Computed values

According to TASK on r2SCAN geometries, Se-substituted 3C-SiC (F-43m) at a doping level of 3.0×10²¹ atoms/cm³ (6.25% of C lattice positions) (periodic neutral impurities, r2SCAN lattice of the undoped host, spin-orbit coupling neglected) (remark: the same calculation in HSE06 missed its lab check) has an electron effective mass from the plasma frequency (undoped host, rigid bands, same n) of 0.434 m0 and an unscreened plasma energy of the undoped host in the rigid-band approximation at the same electron concentration of 4.39 eV.
At the rev-vdW-DF2 level, Pt_N in the outermost plane of the TiN(100) surface (Pt shifts off the site during geometry optimization) shows a height of Pt relative to the top atomic plane of the clean surface of 1.28 Å, a Pt displacement from the ideal lattice site of 1.28 Å, a distance between Pt and the closest Ti atom of 2.64 Å, a q_Bader(Pt) of -1.16 e and a Δr_max (host atoms) of 0.13 Å.
At the harmonic transition-state theory on optB88-vdW//rev-vdW-DF2 level, the reaction CH3CH2I* → C2H5* + I* on Ir(111) precovered with 1.9 (Cp) per nm² (1.61 nm² cell) (remark: the same calculation in rev-vdW-DF2 missed its lab check on clean surfaces' barriers; the layer has a lower arrangement that the search missed; any barrier to entering the layer is left out; further bonds break past the saddle) shows a base-10 logarithm of the reaction probability per incident gas molecule at 300 °C, if not blocked by the layer of 0.0.
According to PW6B95-D3(BJ)//ωB97X-D3(BJ), the gas-phase formation of MoO₂F₂ and HBr from MoO₂BrF and HF by protonolysis (remark: the same calculation in ωB97M-V missed its lab check on transition metals' reaction enthalpies) has a reaction enthalpy ΔHr (298 K) of 6.9 kJ mol⁻¹.
At the DFT-HSE06 level, N substituting for O near the a-SiO₂/a-InGaZnO₄ interface (distance to interface 1 = 2.5 Å, in a-InGaZnO₄, nearest neighbors 1 × Ga, 1 × In, 1 × Zn) (remark: one site in one model; a metastable level; the glass itself may hold the carrier; this method missed its lab check; includes rebonding) shows a vertical CTL (0 → -1) referenced to the VBM of a-InGaZnO₄ of 3.39 eV, a relaxation energy after the vertical transition from charge 0 to -1 of 1.69 eV, a vertical CTL (-1 → 0) referenced to the VBM of a-InGaZnO₄ of 0.50 eV, a relaxation energy after the vertical transition from charge -1 to 0 of 1.20 eV and a ΔQ = (Σ mi ΔR_i²)^½ between charge states 0 and -1 of 6.7 amu^½ Å.
At the DD-PBE0 on HSE06 geometries level, the S_O–V_Hf complex in monoclinic hafnium dioxide (charge -1, spin 1/2, on the O site with 3 Hf at a mean 2.08 Å, about C1 symmetry, nucleus: O with 3 Hf at 2.05 to 2.10 Å, 2.76 Å from the atom with the most spin) (remark: this charge is never the stable one) shows a ¹⁷O A_iso of -6.98 MHz, an A_dip(¹⁷O) (A∥ = A_iso + 2A_dip) of -1.96 MHz, a CQ(¹⁷O) of 1.50 MHz and an integrated spin magnetization in the atom's Voronoi volume of 0.013 electrons.
At the r2SCAN+rVV10 level, SiMe3(NMe2) adsorbed on AlN(0001), with OH on three in four of the top Al atoms and H2O on the rest (molecularly adsorbed at 1.00 per nm²) (remark: not checked against measurements; the slab has an unscreened polarization field; the surface is metastable, as it has a lower form) shows an adsorption energy, negative when adsorption is favourable of -0.70 eV.
According to optB86b-vdW on r2SCAN geometries, Ga_Hf in Hf (hafnium metal) [P6₃/mmc] (remark: not checked against measurements) has a solution energy of Ga relative to bulk Ga of -0.59 eV.